With DFT (r2SCAN), we obtain for the copper indium tin phosphide CuInSn₂P₄ (space group I4̄, #82) a volumetric mass density of 4.79 g cm⁻³, an energy relative to competing phases of -7 meV atom⁻¹ and a cohesive energy (E_coh) of 3.48 eV per atom. Calculations on the potassium copper selenide KCuSe (space group P6₃/mmc, #194) with hybrid DFT (HSE06) yield a calculated minimum direct band gap of 1.35 eV. With hybrid DFT (HSE06), we obtain for γ-tellurium(IV) oxide a total (electronic + ionic) dielectric constant of 14. As measured, TeO2 (P41212) has a static permittivity of 23.4 (single crystal, 298 K). With DFT (r2SCAN), we obtain for MgZnGe2O6 (space group R3) a me* of 0.31 m_0.